crystal, system, theory, remark, thermochemical onset at 0 K [eV]
the gas-phase dissociative ionization e⁻ + SnHMe2 → SnMe2 + H⁺ + 2 e⁻, -, CCSD(T)//ωB97X-D3(BJ), not checked against measurements, 15.52
the gas-phase dissociative ionization e⁻ + GeMe(SiH3) → Ge(SiH3) + CH3⁺ + 2 e⁻, -, PBE0-D3(BJ)//ωB97X-D3(BJ), not checked against measurements, 12.59
gas-phase dissociative ionization e⁻ + AlMe2(nPr) → AlMe2⁺ + nPr + 2 e⁻, -, ωB97M-V//ωB97X-D3(BJ), not checked against measurements, 9.41
the gas-phase dissociative electron attachment e⁻ + 2-C4F8 → CF3CFCCF3 + F⁻, parent molecule: (E)-octafluoro-2-butene, ωB97M-V//ωB97X-D3(BJ), not checked against measurements, 1.79
gas-phase dissociative electron attachment e⁻ + SiCl3(NMe2) → SiCl3⁻ + NMe2, -, CCSD(T)//ωB97X-D3(BJ), not checked against measurements, 1.34
the gas-phase ion-pair formation e⁻ + TaFCl4 → TaFCl3⁺ + Cl⁻ + e⁻, -, B2GP-PLYP-D3(BJ)//ωB97X-D3(BJ), not checked against measurements, 7.55
gas-phase dissociative electron attachment e⁻ + TiCl(OMe)2 → TiCl(OMe) + OCH3⁻, -, CCSD(T)//ωB97X-D3(BJ), not checked against measurements, 3.28
the gas-phase dissociative electron attachment e⁻ + MoOCl4 → MoCl4 + O⁻, -, ωB97M-V//ωB97X-D3(BJ), "not checked against measurements; unsure, as CCSD(T) disagrees", 2.87
gas-phase dissociative electron attachment e⁻ + InMe3(NH3) → InMe3⁻ + NH3, -, B2GP-PLYP-D3(BJ)//ωB97X-D3(BJ), not checked against measurements, 0.43
the gas-phase dissociative ionization e⁻ + PtCl(CO) → PtCl + CO⁺ + 2 e⁻, -, ωB97M-V//ωB97X-D3(BJ), not checked against measurements, 16.65
gas-phase ion-pair dissociation e⁻ + GaF3(C2H4) → GaF2(C2H4)⁺ + F⁻ + e⁻, -, CCSD(T)//ωB97X-D3(BJ), not checked against measurements, 9.68
gas-phase dissociative electron attachment e⁻ + LaEtCl2 → LaEtCl⁻ (rearranged) + Cl, -, ωB97M-V//ωB97X-D3(BJ), not checked against measurements, 4.54